Computed values

KNbO3 (R-3); LDA; computed smallest direct gap: 4.022 eV
tetragonal Li2 Ra1 Se4 Sn1 (I-42m, no. 121); r2SCAN+D3(BJ); static permittivity: 9
PtRhB2 (I-4m2), at 4.5 GPa; r2SCAN; lattice constant a: 3.767 Å; lattice constant c: 7.364 Å; density: 10.16 g/cm³; mean distance to the nearest neighbour: 1.915 Å
Cs2SrMg2S4 (C2/m); r2SCAN; energy of formation: -1.8 eV per atom
tetragonal B1 In3 N2 P2 (P-4m2, no. 115); r2SCAN+SOC; density of states within about 0.2 eV of the Fermi level: 0.094 states/eV per atom
cubic Ag4 Al1 Sc1 (F-43m, no. 216), lattice parameters set to ScCu$_4$Al values; r2SCAN; computed band gap: 0.0 eV
orthorhombic As1 Cu1 S1 (Pmn2$_1$, no. 31), lattice parameters set to NiAsS values; r2SCAN; computed band gap: 0.0 eV
RbK3Na4S4 (I4mm), +1.8% shear strain between [100] and [001]; r2SCAN (remark: without LO-TO splitting); top optical phonon: 244 cm⁻¹